{"formula": "3R-moly disulfide", "case": "Hf_Mo", "xc": "r2SCAN+rVV10", "hafnium Bader net charge at a total defect charge of -1 [e]": 1.94, "hafnium Bader net charge at a total defect charge of -2 [e]": 1.92}
{"formula": "amorphous AlOF", "case": "reaction Al* + 3 F* + CH4(g) → Al vacancy + AlF2(CH3)(g) + HF(g) at a top Al atom (originally bonded to 4 F and 2 O), in a rebuilt form of the surface, 1.39 nm² cell", "xc": "HSE06-D3(BJ)//r2SCAN+rVV10", "remark": "r2SCAN+rVV10 missed its lab check on which materials etch; one site of one small amorphous model", "ΔE_rxn per atom removed (overall reaction) [eV]": 6.91}
{"formula": "wurtzite AlN", "sg": "P63mc", "case": "interstitial H next to interstitial H, charge -1, spin 1/2, about C3v symmetry, nucleus: Al with 4 N at 1.88 to 1.89 Å, 3.83 Å from the atom with the most spin, mean of 3 alike", "xc": "DD-PBE0 on HSE06 geometries", "remark": "this charge is never the stable one", "e²qQ/h of ²⁷Al [MHz]": 0.59, "∫(ρ↑ − ρ↓) dV over the atom's Voronoi cell [electrons]": 0.003}
{"formula": "a Si dangling bond (backed by two Si and one O) near the interface of HfO2/SiO2 on Si(001)", "case": "0.6 Å into the Si from interface 1, the upper (001) face of Si against SiO2, total charge 0, reaction: Si• + HF → Si-F + H", "xc": "r2SCAN+rVV10", "remark": "one path at one site in one model; the released atom ends up bonded, not free; not checked against measurements", "forward activation energy [eV]": 1.71, "backward barrier [eV]": 1.69, "energy change of the reaction (products minus reactants) [eV]": 0.02}